Calculated properties

Ba2GaTe4 (P21/m)
functional: r2SCAN
electronic density of states near the Fermi level (within about 0.4 eV): 0.081 states/eV per atom

Cu3Mo13 (Amm2, no. 38)
functional: r2SCAN
electronic density of states near the Fermi level (within about 0.4 eV): 0.768 states/eV per atom

MnNi5Ga6 (Immm), +2% biaxial strain in the (001) plane, other dimensions held
functional: HSE06
remark: not the ground state; doubtful: it relaxed to a cell whose proportions differ from the given one's by over 8%
electronic density of states near the Fermi level (within about 0.4 eV): 0.271 states/eV per atom
near-EF spin polarization: -8.04 %
largest local spin magnetic moment μ_spin: 4.183 μ_B
E(ε) − E(0): 9.287 meV atom⁻¹
mean in-plane normal stress in the tension-positive convention: 5.506 GPa

MgCrRh4Ga2 (P4/mmm, no. 123)
functional: MS-PBEl
electronic density of states near the Fermi level (within about 0.4 eV): 0.368 states/eV per atom
largest local spin magnetic moment μ_spin: 2.547 μ_B

Ti7W6 (R-3m, no. 166)
functional: r2SCAN+rVV10
electronic density of states near the Fermi level (within about 0.4 eV): 1.083 states/eV per atom

V2S5 (P2_1/m, no. 11), -0.5% uniaxial strain parallel to [010]
functional: r2SCAN+D3(BJ)
electronic density of states near the Fermi level (within about 0.4 eV): 0.167 states/eV per atom

AlCu11 (C2/m, no. 12)
functional: HSE06
electronic density of states near the Fermi level (within about 0.4 eV): 0.228 states/eV per atom

Ga3B5N6Sb2 (Pm), at 2.5 GPa
functional: LDA
electronic density of states near the Fermi level (within about 0.4 eV): 0.147 states/eV per atom

NbP6O12 (R-3)
functional: r2SCAN-L
electronic density of states near the Fermi level (within about 0.4 eV): 0.276 states/eV per atom

Pd2Ni (Pnma, no. 62), collinear AFM, moments changing sign from one (010) plane to the next
functional: PBEsol
electronic density of states near the Fermi level (within about 0.4 eV): 1.812 states/eV per atom
largest local spin magnetic moment μ_spin: 0.661 μ_B
total energy minus that of the run with ferromagnetic starting moments: 56.43 meV per Ni atom

V3Pd7 (C2/m, no. 12), collinear AFM, moments changing sign from one (010) plane to the next
functional: r2SCAN
electronic density of states near the Fermi level (within about 0.4 eV): 0.910 states/eV per atom
largest local spin magnetic moment μ_spin: 1.733 μ_B
relative energy vs. FM start: -3.12 meV per V atom

MgMnCoPt (P-42m, no. 111), +1% (100) biaxial strain
functional: HSE06
electronic density of states near the Fermi level (within about 0.4 eV): 0.384 states/eV per atom
near-EF spin polarization: -35.08 %
largest local spin magnetic moment μ_spin: 4.267 μ_B
E(ε) − E(0): 1.042 meV atom⁻¹
mean in-plane normal stress in the tension-positive convention: 1.147 GPa

CaIr2In9 (P6/mmm, no. 191)
functional: vdW-DF-cx
electronic density of states near the Fermi level (within about 0.4 eV): 0.324 states/eV per atom

Ti5S4Se6 (C2/m)
functional: r2SCAN+D3(BJ)
electronic density of states near the Fermi level (within about 0.4 eV): 0.253 states/eV per atom

CoFe3N4 (Amm2)
functional: PBEsol
electronic density of states near the Fermi level (within about 0.4 eV): 0.625 states/eV per atom
ΔE relative to the Pc configuration: 2.487 meV atom⁻¹

NbFeNi (Pma2)
functional: HISS
electronic density of states near the Fermi level (within about 0.4 eV): 0.567 states/eV per atom
near-EF spin polarization: 11.73 %
largest local spin magnetic moment μ_spin: 3.321 μ_B